Ag2CaSnCl6 (space group R3, No. 146) by DFT-r2SCAN -> effective mass of electrons 2.14 m_0
H2AlCl5 (space group P1, No. 1) by rVV10 -> effective mass of electrons 0.47 m_0
LiAlTe2 (lithium aluminum telluride) (space group P-3m1, No. 164) by LDA (VWN) -> effective mass of electrons 0.27 m_0
Cs3SeO4F (space group P-43m, No. 215) by DFT-r2SCAN -> effective mass of electrons 0.51 m_0
LiMgSb (space group P63mc) by PBEsol+D3 -> effective mass of electrons 0.26 m_0
AgAuN4Te2 (space group P-1, No. 2) by r²SCAN+D3(BJ) -> effective mass of electrons 0.76 m_0
CsAg3Br4 (space group Pm-3m, No. 221) by DFT (LDA) -> effective mass of electrons 0.19 m_0
Ba2PbS3 (space group P-3m1, No. 164) by DFT-PBEsol -> effective mass of electrons 0.34 m_0
BaIn2SnO6 (space group R3, No. 146) by DFT-r2SCAN -> effective mass of electrons 0.23 m_0
Li2MgCl4 (space group Cmmm, No. 65) by DFT-PBEsol -> effective mass of electrons 0.40 m_0
BeCd3STe3 (space group P3m1) by DFT-HSE06 -> effective mass of electrons 0.17 m_0
Ba2ScAlO5 (space group Imma, No. 74) by DFT-r2SCAN -> effective mass of electrons 0.62 m_0
Na3Ag3As2 (space group R-3m, No. 166) by DFT-PBEsol (remark: doubtful: the gap is so narrow that the bands may be inverted) -> effective mass of electrons 0.13 m_0
Be2SeTe (space group I-42d, No. 122) by DFT-r2SCAN (remark: doubtful) -> effective mass of electrons 0.34 m_0
In2BP3 (space group I-4m2, No. 119) by mBJ (remark: doubtful) -> effective mass of electrons 0.31 m_0
MgBi4O8 (space group P-1, No. 2) by DFT-r2SCAN -> effective mass of electrons 0.67 m_0
Mg2ZnCdHf2O8 (space group Imm2, No. 44) by DFT-r2SCAN -> effective mass of electrons 0.36 m_0
Al6Si5 (space group R-3c, No. 167) by r²SCAN+rVV10 -> effective mass of electrons 0.24 m_0
RbPbIrH6 (space group F-43m) by TASK -> effective mass of electrons 0.66 m_0
Ge4MgSSe4 (space group R3m, No. 160) by DFT-PBEsol -> effective mass of electrons 0.23 m_0
Mg2SiGeO6 (space group C2/m, No. 12) by DFT-r2SCAN -> effective mass of electrons 0.38 m_0
Y4Se3STe2 (space group C2, No. 5) by DFT-r2SCAN -> effective mass of electrons 0.41 m_0
CsMgCuSe2 (space group Cmme, No. 67) by DFT-PBEsol -> effective mass of electrons 0.37 m_0
InSiTe3 (space group R-3, No. 148) by r²SCAN+D3(BJ) -> effective mass of electrons 0.34 m_0
Ca3At2I4 (space group P-1, No. 2) by r²SCAN-L (remark: doubtful) -> effective mass of electrons 0.83 m_0
FrTlInCl3 (space group Cmmm) by TASK -> effective mass of electrons 0.62 m_0
Na2TlBiI6 (space group R3, No. 146) by DFT-PBEsol (remark: doubtful) -> effective mass of electrons 0.68 m_0
Ca3BBiO3 (space group P6_3/mmc, No. 194) by SCAN+rVV10 (remark: doubtful) -> effective mass of electrons 0.21 m_0
BePbN2 (space group I-42d, No. 122) by HLE16 -> effective mass of electrons 0.15 m_0
Rb4HIBr2 (space group P2/m) by DFT-r2SCAN (remark: doubtful) -> effective mass of electrons 0.96 m_0
Zn4S2SeTe (space group I-4, No. 82) by DFT (LDA) -> effective mass of electrons 0.12 m_0
BiAsSeTe2 (space group R-3m, No. 166) by r²SCAN+rVV10 -> effective mass of electrons 0.10 m_0